Computed values

- Y6CrBi2 (space group P-62m): r²SCAN+rVV10 calculated band gap with SOC 0.00 eV
- intermetallic Y$_2$IrZn$_{16}$ (space group R3m, no. 160): r2SCAN meta-GGA calculated band gap with SOC 0.00 eV
- magnesium zinc antimonide (Mg$_{14}$ZnSb) (space group P-6m2, no. 187): r2SCAN meta-GGA calculated band gap with SOC 0.00 eV
- Ir3PdSi4 (space group Pm): r2SCAN meta-GGA calculated band gap with SOC 0.00 eV
- BiSnSe3 (space group P21/m): HSE06 hybrid DFT calculated band gap with SOC 0.00 eV
- SnGeP2 (space group Ima2): r2SCAN meta-GGA calculated band gap with SOC 0.00 eV
- intermetallic BaRhSn (space group C2/m, no. 12): r2SCAN meta-GGA calculated band gap with SOC 0.00 eV
- BaAuIn (space group P-6m2): r2SCAN meta-GGA calculated band gap with SOC 0.00 eV
- intermetallic Ba$_8$Ag$_2$Au$_3$ (space group Cmmm, no. 65): r2SCAN meta-GGA calculated band gap with SOC 0.00 eV
- platinum silicide (PtSi$_{64}$) (space group R-3m, no. 166): HSE06 hybrid DFT calculated band gap with SOC 0.82 eV
- titanium iridium nitride (Ti$_6$IrN$_4$) (space group Cmcm, no. 63): HSE06 hybrid DFT calculated band gap with SOC 0.00 eV
- CaPtZnGa2 (space group Imm2): r2SCAN meta-GGA calculated band gap with SOC 0.00 eV